First-principles data

BeCdO2 in P-4m2 by r2SCAN+D3(BJ) → relative energy E_rel (reference: Pmn21 structure) 98.60 meV atom⁻¹
ZrTiSi2 in P21/m by hybrid DFT (HSE06) (remark: doubtful: it includes the strain energy of another functional's geometry) → relative energy E_rel (reference: Pmn21 structure) 18.52 meV atom⁻¹